{"formula": "hafnium digermanide (HfGe2)", "sg": "Cmcm", "case": "(131)-oriented surface", "xc": "r²SCAN", "surface energy per unit area [J/m²]": 1.2}